Computed values

We ran B3LYP-D3(BJ) on SiHMe2(NMe2), 150 °C and found that its reaction energy (oxide surface) is -0.77 eV.